| Crystal | Symmetry | Theory | Result |
|---|---|---|---|
| Bi₂CaO₆Tc | #14 | DFT (r2SCAN) | electron effective mass at 7° from the a axis 1.4 m₀; electron m* at 7° relative to the a–b plane normal 6.0 m₀; electron effective mass along the b axis 8.0 m₀ |
| Fe₃Nb₂V | #194 | DFT (r2SCAN) | magnitude of CQ(V) 3.45 MHz; highest NQR transition frequency for V 0.739 MHz; EFG tensor eigenvalue Vzz for Fe -3.14 ×10²¹ V/m²; asymmetry parameter of the electric field gradient at Fe 0.21 |
| BiCu₃ | #221 | DFT (r2SCAN) | nearest-neighbour bond length d(Cu–Bi) 2.81 Å; NN Cu–Cu separation 2.81 Å |
| C₂₆H₃₄O₈ | #1 | hybrid DFT (HSE06) | calculated E_gap 4.50 eV |